V₃Ru (space group No. 223) / TPSS / electronic density of states near the Fermi level (within about 0.2 eV) 0.812 states/eV per atom
YNbO4 (space group I41/amd) / GGA-PBEsol / lowest zone-centre optic mode frequency (negative when imaginary) 83.02 1/cm / orientationally averaged electronic relative permittivity ε_r,∞ 4.085 / orientationally averaged refractive index in the long-wavelength limit 2.021 / birefringence (n_e − n_o) 0.163